Calculated properties

| Formula | Symmetry | System | Theory | Result |
|---|---|---|---|---|
| Au2BaGe2 | I4/mmm, #139 | - | r²SCAN | bulk elastic modulus 71 GPa |
| Ag2InGaO4 | C2/m | (10-1) surface | r²SCAN | specific surface energy 0.81 J/m² |
| Mn2CaF6 | P42/mnm, #136 | - | r²SCAN | ΔHf -3.31 eV/atom |
| Sn16Zn15CSb32 | P-4, #81 | - | HSEsol | density 5.76 g/cm^3; energy above the convex hull of competing phases 72 meV/atom |
| Mo4Ti3Cu24AgSe32 | I-42m, #121 | - | r²SCAN | density 5.60 g/cm^3; energy above the convex hull of competing phases 24 meV/atom; cohesion energy 3.80 eV/atom; density of states at the Fermi energy 0.16 per eV per atom |
| Rh36Ni23HfLa12 | P-6m2, #187 | - | r²SCAN | G 70 GPa; Young's modulus E 186 GPa |
| ZrVFe | Amm2 | (211) surface | r²SCAN | specific surface energy 2.36 J/m² |
| Heusler InAu2Sc | - | (331) slab | r²SCAN | E_vac − EF 4.34 eV |
| SnZnSbP | Cc, #9 | - | evGW0 | calculated band gap Eg 0.87 eV |
| PdCaF4 | I4/mcm, #140 | (100) slab | r2SCAN+rVV10 | semilocal EA 5.44 eV; ionisation potential from a semi-local functional 6.92 eV |
| V3ZnO8 | Iba2, #45 | - | r2SCAN+U | bulk elastic modulus 121 GPa |
| Cu2ZnSiTe2S2 | C2 | - | HSE06 | calculated direct band gap 1.80 eV; calculated Eg^SOC 1.70 eV; density 5.04 g/cm^3; energy above the convex hull of competing phases 44 meV/atom |